| Formula | Space group | Method | ΔH_mix relative to In₂CTe (R3m) and In₂CS (R3m) [meV atom⁻¹] |
|---|---|---|---|
| In₆C₃TeS₂ | Cm | GGA-PBE | 6.460 |